Computed values

Measurements on Co2TiSi (Fm-3m) find a saturation moment per atom of 0.49 μB (L2_1). Within vdW-DF2, Co2TiSi (space group Fm-3m) is found to have a net magnetization of 0.50 μB/atom.